First-principles data

amorphous InGaO_x (In/Ga = 1/2), O atom (bonded to 3 Ga; 3.78 Å from the defect) at interstitial H (charge +1; as a hydroxyl; nearest metals Ga at 2.4 Å, Ga at 2.5 Å, In at 3.0 Å, Ga at 3.2 Å and Ga at 3.3 Å); DFT-r2SCAN (remark: such values missed their lab check; a learned potential made the glass; includes a lasting rearrangement of the glass); quadrupole coupling C_Q of ¹⁷O: 4.21 MHz; field-gradient asymmetry η: 0.58
amorphous GaZnO_x (Ga/Zn = 1/2), O atom (bonded to 3 Ga and 1 Zn at 1.88 to 2.14 Å), melt-quench model no. 6, without defects; DFT-r2SCAN (remark: such values missed their lab check; a learned potential made the glass; the sign means little, as η is near 1); quadrupole coupling C_Q of ¹⁷O: -2.55 MHz; field-gradient asymmetry η: 0.94
amorphous In-Zn oxide (In:Zn = 1:1), O atom (bonded to 1 In and 3 Zn; 2.59 Å from the defect) at an O vacancy with one H 2.2 Å away (charge -1; as H on metal; the missing O was bonded to 2 In and 1 Zn; the metals nearest to the vacant site are Zn at 1.7 Å, In at 1.7 Å, In at 1.9 Å, Zn at 3.1 Å and Zn at 3.5 Å); HSE06 on r²SCAN geometries (remark: such values missed their lab check; a learned potential made the glass; it may ionize in a larger cell; metals trap two of the electrons, and in HSE06 such forms are almost never as stable as charge +1); quadrupole coupling C_Q of ¹⁷O: 3.88 MHz
amorphous In-Ga-Zn-O (In:Ga:Zn = 2:1:2), O atom (neighbours Ga at 1.85 Å (which has 4 O), Zn at 2.04 Å (4 O), In at 2.07 Å (5 O); 1.38 Å from the defect) at an O vacancy (charge +2; the missing O was bonded to 2 In and 1 Ga; nearest metals Ga at 2.0 Å, In at 2.4 Å, In at 2.4 Å, Zn at 3.1 Å and Ga at 3.3 Å); HSE06 on r²SCAN geometries (remark: such values missed their lab check; a learned potential made the glass); quadrupole coupling C_Q of ¹⁷O: 4.45 MHz; field-gradient asymmetry η: 0.54
amorphous GaZnO_x (Ga/Zn = 1/1), O atom (bonded to 2 Ga and 2 Zn at 1.88 to 2.30 Å), melt-quench model no. 4, without defects; HSE06 on r²SCAN geometries (remark: such values missed their lab check; a learned potential made the glass); quadrupole coupling C_Q of ¹⁷O: -2.90 MHz
amorphous InZnO_x (In/Zn = 1/2), O atom (bonded to 1 In and 3 Zn; 2.56 Å from the defect) at an O vacancy holding two H (charge 0; as two H on metals; the missing O was bonded to 2 In and 1 Zn; nearest metals Zn at 1.8 Å, In at 1.9 Å, In at 2.4 Å, In at 3.1 Å and Zn at 3.6 Å); DFT-r2SCAN (remark: such values missed their lab check; a learned potential made the glass; the sign means little, as η is near 1); quadrupole coupling C_Q of ¹⁷O: -1.50 MHz; field-gradient asymmetry η: 0.93
amorphous InZnO_x (In/Zn = 1/3), O atom (bonded to 1 In and 3 Zn; 2.94 Å from the defect) at an O vacancy (charge +2; the missing O was bonded to 1 In and 2 Zn; nearest metals Zn at 2.2 Å, In at 2.2 Å, Zn at 2.2 Å, Zn at 2.5 Å and Zn at 2.8 Å); DFT-r2SCAN (remark: such values missed their lab check; a learned potential made the glass); quadrupole coupling C_Q of ¹⁷O: -3.07 MHz; field-gradient asymmetry η: 0.77
amorphous In-Ga-Zn oxide (In:Ga:Zn = 1:3:2), O atom (bonded to 1 In, 1 Ga and 2 Zn; 3.05 Å from the defect) at an O vacancy (charge +2; the missing O was bonded to 1 In, 2 Ga and 1 Zn; nearest metals In at 2.0 Å, Ga at 2.3 Å, Zn at 2.4 Å, Ga at 2.4 Å and In at 2.7 Å); LAK on r²SCAN geometries (remark: such values missed their lab check; a learned potential made the glass; includes a lasting rearrangement of the glass); quadrupole coupling C_Q of ¹⁷O: 2.86 MHz
amorphous In-Ga-Zn-O (In:Ga:Zn = 2:3:1), O atom (bonded to 3 Ga; 1.94 Å from the defect) at interstitial H (charge +1; as a hydroxyl; nearest metals Ga at 2.4 Å, Ga at 2.6 Å, In at 2.7 Å, Ga at 2.8 Å and Ga at 3.0 Å); LAK on r²SCAN geometries (remark: such values missed their lab check; a learned potential made the glass); quadrupole coupling C_Q of ¹⁷O: 4.34 MHz
amorphous InZnO_x (In/Zn = 5/1), O atom (bonded to 4 In; 2.78 Å from the defect) at an O vacancy (charge 0; the missing O was bonded to 3 In; nearest metals In at 1.6 Å, In at 1.9 Å, In at 2.1 Å, In at 3.6 Å and In at 3.6 Å); HSE06 on r²SCAN geometries (remark: such values missed their lab check; a learned potential made the glass; the sign means little, as η is near 1); quadrupole coupling C_Q of ¹⁷O: 2.54 MHz
amorphous In-Ga-Zn oxide (In:Ga:Zn = 1:3:6), O atom (bonded to 2 Ga and 1 Zn; 3.86 Å from the defect) at an O vacancy (charge +2; the missing O was bonded to 4 Zn; nearest metals Zn at 2.4 Å, Zn at 2.8 Å, Zn at 3.0 Å, Zn at 3.1 Å and Ga at 3.6 Å); LAK on r²SCAN geometries (remark: such values missed their lab check; a learned potential made the glass; includes a lasting rearrangement of the glass); quadrupole coupling C_Q of ¹⁷O: -4.94 MHz
amorphous InGaO_x (In/Ga = 3/1), O atom (bonded to 2 In and 1 Ga; 3.27 Å from the defect) at interstitial H (charge -1; as a hydroxyl; nearest metals Ga at 2.3 Å, In at 2.7 Å, In at 2.8 Å, In at 2.9 Å and In at 3.1 Å); HSE06 on r²SCAN geometries (remark: such values missed their lab check; a learned potential made the glass; metals trap two of the electrons, and in HSE06 such forms are almost never as stable as charge +1; includes a lasting rearrangement of the glass); quadrupole coupling C_Q of ¹⁷O: 6.35 MHz